Computed values

| formula | symmetry | system | functional | lowest q = 0 optical phonon frequency ν_opt (minus sign if imaginary) [cm⁻¹] |
|---|---|---|---|---|
| RuNiGe2 | P4/mmm | -1.5% biaxial strain in the (001) plane | GGA-PBE | 93.32 |